LAK on r²SCAN+rVV10 geometries run on 2H-MoSe2 (P63/mmc) with a substitutional As_Se density of 6.7×10²⁰ cm⁻³ (2.08% of the Se sublattice), layered bulk crystal, periodic neutral dopants, pristine r2SCAN+rVV10 cell, no SOC (remark: not checked against measurements) finished: band velocity at the Fermi surface normalized to the undoped band's (corrected for the dopant array's band folding) = 0.96, Bloch spectral weight of the unfolded band at the Fermi level E_F = 79 %, As-derived fraction of the band at the Fermi level E_F = 3.7 %, projection of the pristine host band onto the atom the dopant replaces, at the Fermi surface = 0.5 %